With PBEsol, we obtain for Ge2Sb2Se2Te3 (Cm) (+1.5% (100) biaxial strain) an elastic strain energy of 3.925 meV atom⁻¹ and a mean in-plane stress σ∥ (positive = tensile) of 1.546 GPa.